According to r²SCAN+rVV10, Zn3Sc2O6 (zinc scandium oxide) (space group R3m) has a harmonic average of the effective mass of holes over crystal directions of 1.147 m_0.
At the r2SCAN level, ZrMn2O6 (zirconium manganese oxide) (space group P-31m) (under 2.5 GPa pressure) (remark: not the ground state) shows a net magnetic moment μ of 0.67 Bohr magnetons per atom.
According to PET-OMAD-S+D3(BJ) (machine-learned potential), LuScTe2BrCl (space group Pmm2) (-3% (001) biaxial strain) has a strain energy of 16.98 meV atom⁻¹ and an average in-plane stress (tensile positive) of -3.370 GPa.
According to PBEsol, Li4Mg3ZnAs4 (space group P-43m) has a harmonic average of the effective mass of holes over crystal directions of 0.229 m_0, an isotropic shear modulus μ (Hill approximation) of 38.41 GPa, an E_VRH of 92.25 GPa, an ω_max(Γ) of the simulation cell of 402.6 cm^-1, an energy relative to the composition-weighted average of LiMgAs and LiZnAs in their F-43m forms of 12.11 meV atom⁻¹ and a Hill-averaged Poisson ratio of 0.201.
At the LDA level, Pt2InSn intermetallic (space group P4/mmm) shows a theoretical band gap of 0.00 eV.
According to OFR2, V4SnN2O (space group P-6m2) (in the unit cell of Ti4SnN2O) has a density of states within about 0.2 eV of the Fermi energy of 0.996 states/eV per atom.
At the PBEsol level, ordered In0.25Ga0.75P0.25Sb0.5As0.25 (space group Pmm2) shows a lowest zone-centre optic mode frequency (negative when imaginary) of 49.39 cm^-1.
At the MACE-MPA-0 (machine-learned potential) level, ZrCu3S4 (zirconium copper sulfide) (space group P-43m) shows a ΔE_f of -0.63 eV per atom.
According to SevenNet-0 (machine-learned potential), CdIn4P4Se (space group R3m) (shear strain of +1.2% between the [1-100] and [11-20] directions) has a strain energy of 0.334 meV atom⁻¹ and a shear component of the stress tensor of 0.328 GPa.
According to SCAN+rVV10, Mg4ZnSSe4 (space group R3m) has a harmonic average of the effective mass of holes over crystal directions of 0.506 m_0.
At the r²SCAN+SOC level, ordered Hf0.5Ti2.5MoGa2 (space group C2/m) (+2.4% (001) biaxial strain) shows a theoretical band gap of 0.00 eV.
At the PBEsol level, HfNbMo3 intermetallic (space group R3m) (remark: without LO-TO splitting) shows a highest-frequency Γ mode without LO–TO splitting of 233 cm^-1.
According to r2SCAN, LiCaBr3 (lithium calcium bromide) (space group R3c) has a mean atomic volume of 28.0 Å³ per atom.
At the PBEsol level, W2RhC (tungsten rhodium carbide) (space group P63/mmc) (remark: without LO-TO splitting) shows a highest-frequency Γ mode without LO–TO splitting of 709 cm^-1.
At the HSE06 level, Cu3Si (space group Pm-3m) (remark: without LO-TO splitting) shows a highest-frequency Γ mode without LO–TO splitting of 266 cm^-1.
According to PBEsol, CdGaSbTe (space group R3m) has a lowest zone-centre optic mode frequency (negative when imaginary) of 33.58 cm^-1.
At the rVV10 level, Zr3S4Te2 (space group P3m1) (-2% biaxial strain in the (0001) plane) (remark: without LO-TO splitting) shows a highest-frequency Γ mode without LO–TO splitting of 325 cm^-1.
At the r2SCAN level, La2Hf2O7 (lanthanum hafnium oxide) (space group C2/m) shows a compression modulus of 109 GPa.
At the rVV10 level, NbOFBr2 (space group C2) shows a harmonic average of the effective mass of holes over crystal directions of 1.664 m_0, an isotropic shear modulus μ (Hill approximation) of 9.67 GPa, an E_VRH of 24.67 GPa and a Hill-averaged Poisson ratio of 0.275.
According to optB86b-vdW, Zr2Sn3S4Se6 (space group P3m1) has a mean atomic volume of 24.6 Å³ per atom.
At the PET-MAD-S 1.6 (machine-learned potential) level, Ba3NF3 (space group P21/m) shows a mean atomic volume of 23.0 Å³ per atom.
At the r2SCAN level, PtCu5 intermetallic (space group P-62m) shows a mean atomic volume of 12.2 Å³ per atom.
According to r2SCAN, ordered Ga0.375Al0.625As (space group P3m1) (remark: without LO-TO splitting) has a highest-frequency Γ mode without LO–TO splitting of 388 cm^-1.
At the AM05+SOC level, Ag2Cu3 (space group R-3m) shows a density of states within about 0.2 eV of the Fermi energy of 0.281 states/eV per atom.